| compound | symmetry | functional | result |
|---|---|---|---|
| Al2Ga5Ag | P1 | r2SCAN meta-GGA | elastic constant (C45) 2.5 GPa; elastic constant (C46) 1.0 GPa; elastic constant (C56) 2.0 GPa |
| MnHf3Se6 | R-3 | r2SCAN meta-GGA | elastic constant (C15) 6.1 GPa |